[r2SCAN meta-GGA] SrBaSi in P4_2/mmc, No. 131: enthalpy of formation = -0.41 eV atom⁻¹